## Si2Cl6 adsorbed on monolayer WS2 (freestanding), molecular adsorbate, areal density 0.72 nm⁻²
r2SCAN+rVV10 results
remark: not checked against measurements
adsorption energy (negative if bound): -0.47 eV

## monoclinic ZrO2 (space group P21/c), C on O's site next to Ga on Zr's site, charge 0, spin 1/2, on the O site with 3 Zr at a mean 2.09 Å, about C1 symmetry, nucleus: Zr with 7 O at 2.04 to 2.35 Å, 3.32 Å from the atom with the most spin
DD-PBE0 on HSE06 geometries results
remark: this charge is never the stable one; the isotropic part is numerically unsure by about 3 MHz; the isotropic part lacks core polarization
isotropic ⁹¹Zr hyperfine coupling a: -8.01 MHz

## surface-bound atomic fluorine on tungsten (100), F areal density 1.2 nm⁻², minimum-energy site
rev-vdW-DF2 results
largest displacement of a host atom: 0.11 Å
strain energy of the host lattice: 0.13 eV

## Ir (space group Fm-3m, #225), Cl-O pair (Cl off-centre on a vacant Ir site and O off-centre on a vacant Ir site), 108 sites, Cl–O distance 3.04 Å, site-to-site distance 3.85 Å, zero shared host neighbours, Cl 3-fold and O 3-fold coordinated by Ir
RPBE on rescaled r2SCAN geometries results
remark: the same calculation in r2SCAN missed its lab check on indium's pairs in Cu and Ag; may include binding to the vacancies beside the guests; the interaction reaches far, so further shells and periodic images may matter
binding energy (positive if they attract): 0.249 eV

## SiH3CH3 adsorbed on Si-terminated TaSi2(10-12) precovered with 11.8 Si per nm², 1.53 nm² cell
r2SCAN+rVV10//rev-vdW-DF2 results
remark: the same calculation in rev-vdW-DF2 missed its lab check on clean surfaces
adsorption energy (negative if bound): -0.40 eV

## clean (0001) surface of ruthenium, Ti atom (bonded to 4 F, and to Ru of the surface) of intact adsorbed TiF4, surface coverage 0.99 nm⁻²
r2SCAN ΔSCF on r2SCAN+rVV10 geometries results
remark: not checked against measurements; less sure for a transition metal in a compound
core-level Ti 2p3/2 binding-energy shift (relative to Ti bonded to 4 F in gaseous TiF4, after adding the adsorbate-free surface's work function): -6.50 eV
initial-state part of the Ti 2p3/2 shift (relative to Ti bonded to 4 F in gaseous TiF4, after adding the adsorbate-free surface's work function): -1.51 eV
final-state (screening) part of the Ti 2p3/2 shift (relative to Ti bonded to 4 F in gaseous TiF4, after adding the adsorbate-free surface's work function): -4.99 eV

## amorphous In-Ga-Zn-O (In:Ga:Zn = 2:3:1), Ga atom (bonded to 5 O; 3.25 Å from the defect) at an O vacancy (charge 0; the missing O was bonded to 2 In and 2 Ga; nearest metals Ga at 1.6 Å, In at 1.8 Å, In at 2.5 Å, Ga at 2.8 Å and Zn at 2.9 Å)
r²SCAN results
remark: such values missed their lab check; a learned potential made the glass
quadrupole coupling C_Q of ⁷¹Ga: -16.6 MHz
field-gradient asymmetry η: 0.77

## amorphous In-Ga-Zn-O (In:Ga:Zn = 2:1:3), O atom (neighbours Zn at 2.03 Å (which has 4 O), In at 2.10 Å (5 O), Zn at 2.17 Å (5 O), In at 2.17 Å (6 O); 3.36 Å from the defect) at an O vacancy (charge 0; the missing O was bonded to 2 In and 2 Zn; nearest metals Zn at 1.4 Å, In at 1.8 Å, Zn at 1.9 Å, In at 2.5 Å and In at 3.5 Å)
r²SCAN results
remark: such values missed their lab check; a learned potential made the glass
quadrupole coupling C_Q of ¹⁷O: 1.94 MHz
field-gradient asymmetry η: 0.52

## Tb-doped tetragonal (P42/nmc) HfO2 with Tb on 18.8% of cation sites and compensating vacancies on 4.69% of O sites, zero pressure, one Hf26Tb6O61 SQS
r2SCAN+rVV10 results
remark: the tetragonal cell is distorted, and is tetragonal only on average; nearer to cubic than to tetragonal
volume per cation site: 33.72 Å³

## amorphous HfO2 with 6.7 F atoms/nm², C atom (bonded to 3 H and O) of intact adsorbed MeOH, surface coverage 0.84 nm⁻²
PBEsol ΔSCF on r2SCAN+rVV10 geometries results
remark: not checked against measurements; one small patch, and a learned potential made the glass; the surface is metastable, as it has a lower form; a bond of the surface opens
core-level C 1s binding-energy shift (relative to C bonded to 3 H and O in gaseous MeOH): 0.09 eV

## polar orthorhombic (Pca21) HfO2 with Sc on 12.5% of the cation sites and Mo on 6.25% of the cation sites, stress-free, one quasi-random Hf26Sc4Mo2O64 cell, lowest unconstrained path found for polarization reversal in 32 formula units
r2SCAN+rVV10 results
remark: not checked against measurements; the saddle is unconfirmed
switching barrier: 40.1 meV per formula unit

## ionization of neutral Pb(C6H6O7)(H2O)5 in water yielding the Pb(C6H5O7)(H2O)2⁻ anion, H⁺ and 3 H2O, ligand, in any protonation state: citrate
LC-ωPBE-D3(BJ)/SMD//B3LYP-D4 with no outer waters and a literature proton hydration energy results
remark: the same calculation in ωB97M-V/SMD missed its lab check; the method's mean absolute error on like measurements is 4.1 log units
pKa at 25 °C: -1.2

## bare zinc-blende ZnS(110), O atom (bonded to C, and to Zn of the surface; accepting an H bond from O) of intact adsorbed acetylacetone (enol), surface coverage 0.82 nm⁻²
HSE06 ΔSCF on r2SCAN+rVV10 geometries results
remark: its lab check passed, but had no case like this; less sure, as electrons probably drifted into a level that the hole pulls down
core-level O 1s binding energy (from the vacuum level of the adsorbate-free surface, calibrated to one measured line): 537.71 eV

## MgAl2O4 spinel (space group Fd-3m, #227), Ta at the Al position, each chemical potential set to the energy per atom of the pure element
rev-vdW-DF2 with HSE06 band edges results
remark: not checked against measurements
formation energy with Fermi level in mid gap: 2.62 eV
most stable charge with Fermi level in mid gap: 2 e

## 2H-WSe2 (space group P63/mmc), Nb on W's site next to a vacancy of Se, 2H polytype, at the measured lattice, charge -1, atom: Nb with 5 Se at 2.54 to 2.57 Å and 4 W at 3.11 to 3.27 Å, part of the defect
PBEsol ΔSCF on r2SCAN geometries results
remark: such values missed their lab check, which had only other elements
core-level Nb 3d binding-energy shift (relative to Nb on W's site at charge -1): 0.08 eV

## bare amorphous Al2O3, ligand transfer O* + COF2 → O-COF* + F*, which hands F to a top Al atom (originally bonded to 3 O), 1.11 nm² cell
HSE06-D3(BJ)//r2SCAN+rVV10 results
remark: not checked against measurements; a higher saddle may lie on the way; one patch of a glass that a learned potential made; the saddle covers only a later part of the step
activation barrier (from the adsorbed state): 0.42 eV
transition-state energy (relative to the separated reactants): -0.99 eV

## Mg/Ge co-doped rocksalt AlN with 12.5% Mg and 12.5% Ge on the cation sites, zero pressure, one Al36Mg6Ge6N48 SQS
r²SCAN results
remark: the same calculation in r2SCAN+rVV10 missed its lab check
energy relative to the wurtzite phase: 360.5 meV per formula unit

## uncovered (111) face of CoSi2 with a terminal silicon–cobalt–silicon trilayer, C atom (in CH3; bonded to 3 H, and to Si and Co of the surface) of reacted InMe3 (split into CH3In (on Co and Si), CH3 (on Co and Si) and CH3 (on Si)), surface coverage 0.91 nm⁻²
PBEsol ΔSCF on r2SCAN+rVV10 geometries results
remark: not checked against measurements; other products may be lower
core-level C 1s binding-energy shift (relative to C bonded to 3 H and In in gaseous InMe3, after adding the adsorbate-free surface's work function): -0.29 eV

## amorphous InGaZnO4 (cooled at 3 K/ps), O atom (bonded to 2 In, 1 Ga and 1 Zn; 3.07 Å from the defect) at an O vacancy with one H 2.1 Å away (charge -1; as H on metal; the missing O was bonded to 2 In, 1 Ga and 1 Zn; the metals nearest to the vacant site are In at 1.3 Å, In at 2.1 Å, Ga at 2.3 Å, Zn at 2.7 Å and Ga at 3.4 Å)
r²SCAN results
remark: not checked against measurements; a learned potential made the glass; metals trap two of the electrons, and in HSE06 such forms are almost never as stable as charge +1; without the cell's charged background, about 0.2 eV higher per unit of positive charge; with the core hole its sign may differ
initial-state O 1s binding-energy shift (relative to its element's mean in the defect-free film): -0.15 eV
initial-state O 1s binding-energy shift (relative to the same atom without the defect): -0.12 eV

## amorphous In-Ga oxide (In:Ga = 1:5), Ga atom (neighbours O at 1.89, 1.92, 1.97, 1.99 and 2.25 Å; nearest metal Ga at 2.76 Å; 1.4 Å from the defect) at an O vacancy with one H 3.3 Å away (charge 0; as H on metal; the missing O was bonded to 3 Ga; the metals nearest to the vacant site are Ga at 1.4 Å, Ga at 1.8 Å, Ga at 2.2 Å, Ga at 3.2 Å and Ga at 3.6 Å)
LAK on r2SCAN geometries results
remark: not checked against measurements; a learned potential made the glass; the isotropic part lacks core polarization; this form is never the stable one in HSE06
isotropic ⁶⁹Ga hyperfine coupling: 398 MHz
principal ⁶⁹Ga hyperfine value (smallest in size): 363 MHz
principal ⁶⁹Ga hyperfine value (middle in size): 367 MHz
principal ⁶⁹Ga hyperfine value (largest in size): 464 MHz

## additional cobalt atom in the amorphous AlN matrix, charge state q = +2, electron chemical potential at midgap, average over the cells' most stable sites
DD-PBE0 on r2SCAN geometries results
remark: not checked against measurements; a learned potential made the glass
solution energy (against a free Co atom): -1.91 eV

## zinc-blende GaAs, vacancy–Cu complex (V_As–Cu_Ga), charge -1, atom: Cu with 3 As at 2.30 to 2.31 Å, part of the defect
PBEsol ΔSCF on r2SCAN geometries results
remark: such values missed their lab check, which had only other elements; one k-point can split like atoms by about 0.3 eV
core-level Cu 2p binding-energy shift (relative to Cu on Ga's site at charge -2): 0.31 eV

## Ga-Zn-O in the amorphous phase (Ga:Zn at. ratio 5:1), O atom (bonded to 2 Ga and 1 Zn; 3.07 Å from the defect) at interstitial H (charge -1; as a hydroxyl; nearest metals Ga at 2.5 Å, Ga at 2.5 Å, Ga at 2.5 Å, Zn at 2.6 Å and Ga at 3.2 Å)
r²SCAN results
remark: not checked against measurements; a learned potential made the glass; metals trap two of the electrons; without the cell's charged background, about 0.2 eV higher per unit of positive charge; with the core hole its sign may differ
initial-state O 1s binding-energy shift (relative to its element's mean in the defect-free film): -0.75 eV
initial-state O 1s binding-energy shift (relative to the same atom without the defect): -0.21 eV

## Si–Ge bond cleavage in Si(GeH3)2(OH)-GeH3 (a cluster model of SiGe) by aqueous F⁻ in the presence of NH4⁺, 3 additional explicit water molecules, 1 M preassociated etchant, associative pathway
ωB97M-V/SMD//B3LYP-D4 results
remark: this method missed its lab check; ωB97M-V's barriers for Ge and SiGe are far above those from measured etch rates
gas-phase electronic part of the Gibbs energy barrier at 25 °C: -13.8 kJ/mol
continuum solvation part of the Gibbs energy barrier at 25 °C: -8.8 kJ/mol
zero-point part of the Gibbs energy barrier at 25 °C: 7.8 kJ/mol
thermal enthalpy part of the Gibbs energy barrier at 25 °C: -2.0 kJ/mol
entropic (-TΔS) part of the Gibbs energy barrier at 25 °C: 61.8 kJ/mol